Computed values

At the PBEsol level, a neutral Au vacancy in Mg4Rh2AuCu in R-3m (32-atom cell) shows a DOS near EF (about ±0.4 eV) of 0.377 states/eV per atom.

At the HSE06 level, tetragonal CoPd6Zn in P4/mmm, #123 shows a max. atomic spin moment ms of 2.571 μB.

At the r2SCAN level, the (101) face of tetragonal IrNi5Zn4 in P4/mmm, #123 (5.2-Å-thick slab) (remark: doubtful: the cells may differ in a second way, such as a distortion that only some of them made, so their differences needn't come from the stated change) shows a DOS near EF (about ±0.2 eV) of 0.880 states/eV per atom.

According to r²SCAN+D3(BJ)+SOC, monoclinic Cu4Hf3Si4 in C2/m, #12 has a DOS near EF (about ±0.4 eV) of 0.370 states/eV per atom.

At the r2SCAN level, the (100) surface of ZrTaCoSi2 in I-4m2 (5.7 Å film) shows a DOS near EF (about ±0.2 eV) of 0.476 states/eV per atom, a near-EF spin polarization of -30.89 % and a max. atomic spin moment ms of 1.401 μB.

According to PET-MAD-S 1.6+D3(BJ) (machine-learned potential), a neutral missing S atom (v_S) (next to 2 Sn and 1 Zr) in monoclinic HfS8Sn2Zr in C2/m, #12 (relative to the pure elements, supercell of 24 atoms) has a defect formation enthalpy ΔHf of 2.3 eV.

According to mBJ, orthorhombic BiN4SbZn2 in Pmn21, #31 has a reciprocal of the direction-averaged inverse hole effective mass of 0.838 mₑ.

According to PBEsol, the (100) face of tetragonal Pb2Pt in I4/mcm, #140 (7.0-Å-thick slab) has a work function of 3.5 eV.